DFT results

formula; space group; case; functional; remark; defect formation energy [eV]
YHBrI; -; neutral Br vacancy in a sheet, 36-atom cell, from the pure elements; MACE-MPA-0 (machine-learned potential); -; 3.4
Sn2GeSi; I-42d; neutral Ge-on-Sn antisite (Ge_Sn), relative to the pure elements, supercell of 32 atoms; PBEsol; -; 0.0
Zr2Ta2WC5; Cm; neutral Zr vacancy (V_Zr) (site 1 of 2), relative to the pure elements, supercell of 30 atoms; optB88-vdW; doubtful: it includes the strain energy of another functional's geometry; 5.3
hexagonal RhB; -; neutral Rh-on-B antisite (Rh_B), 32-atom simulation cell, B-rich chemical potentials; r2SCAN; -; 5.1
RuIr6Ga; P4/mmm; neutral Ru vacancy (V_Ru), relative to the pure elements, supercell of 32 atoms; HSE06; doubtful: it includes the strain energy of another functional's geometry; 3.6
ScIn6GaN8; C2/m; neutral N vacancy (V_N) (site 4 of 4), relative to the pure elements, supercell of 32 atoms; PBEsol; doubtful; 1.4
TiPt3Si6; P3m1; neutral Pt self-interstitial (Pt_i), relative to the pure elements, supercell of 30 atoms; PET-OMat-S (machine-learned potential); -; -0.3
GeSi2; P2/m; neutral Si vacancy (V_Si) (next to 2 Ge and 2 Si), 48-atom simulation cell, Ge-rich chemical potentials; SevenNet-0 (machine-learned potential); -; 1.8
Ti5Se8; C2/m; neutral Ti vacancy (V_Ti) (site 2 of 3), 26-atom simulation cell, Se-rich chemical potentials; PBEsol; -; 0.4
Zr2TiAl3; P63/mmc; neutral Ti vacancy (V_Ti), relative to the pure elements, supercell of 36 atoms; MACE-MPA-0 (machine-learned potential); -; 1.4
RbMnAs; P4/nmm; neutral Mn-on-As antisite (Mn_As), relative to the pure elements, supercell of 24 atoms; MACE-MPA-0 (machine-learned potential); -; 3.5
KGaSb4; Pnma; neutral Sb vacancy (V_Sb) (site 3 of 4), relative to the pure elements, supercell of 48 atoms; PBEsol; -; 1.2
Ni8Cu; I4/mmm; neutral Ni vacancy (V_Ni) (next to 1 Cu and 11 Ni), 27-atom simulation cell, Ni-rich chemical potentials; r2SCAN+rVV10; doubtful: it includes the strain energy of another functional's geometry; 1.7
Li2MgI4; Cmmm; neutral I vacancy (V_I) (5-fold site), relative to the pure elements, supercell of 42 atoms; AM05; doubtful: it includes the strain energy of another functional's geometry; 3.3
Co3Ni3In2; Amm2; neutral In-on-Ni antisite (In_Ni) (site 1 of 2), relative to the pure elements, supercell of 32 atoms; MACE-MPA-0 (machine-learned potential); -; 0.9
SrAl2As2; R-3m; neutral Sr vacancy (V_Sr), relative to the pure elements, supercell of 35 atoms; r2SCAN; -; 3.2